Compound; System; Method; Remark; Result
amorphous gallium-zinc oxide (1:5 Ga:Zn); "Zn atom (bonded to 4 O; 2.75 Å from the defect) at interstitial H (charge +1; as a hydroxyl; nearest metals Zn at 2.3 Å, Zn at 2.5 Å, Zn at 2.5 Å, Zn at 2.6 Å and Zn at 2.7 Å)"; HSE06 on r2SCAN geometries; "such values missed their lab check; a learned potential made the glass"; ⁶⁷Zn quadrupolar coupling constant C_Q 24.0 MHz
amorphous gallium-zinc oxide (1:2 Ga:Zn); "Zn atom (bonded to 4 O; 3.51 Å from the defect) at an O vacancy holding one H (charge +1; as H on metal; the missing O was bonded to 1 Ga and 3 Zn; nearest metals Ga at 1.8 Å, Zn at 2.0 Å, Zn at 2.3 Å, Zn at 3.1 Å and Ga at 3.4 Å)"; r2SCAN; "such values missed their lab check; a learned potential made the glass; includes a lasting rearrangement of the glass"; "⁶⁷Zn quadrupolar coupling constant C_Q -27.1 MHz; η_Q 0.83"